DFT results

| Formula | Space group | Method | Remark | Result |
|---|---|---|---|---|
| Sc7W3O20 | P2_12_12 | r2SCAN+U | the magnetic order is undecided | maximum local magnetic moment 0.46 μB; μ0M 0.03 T; energy of the lowest non-ferromagnetic order relative to the ferromagnetic state 0.0 meV per magnetic atom |
| Ti15Sn4MoO40 | P1 | r2SCANh | - | maximum local magnetic moment 1.01 μB; μ0M 0.04 T |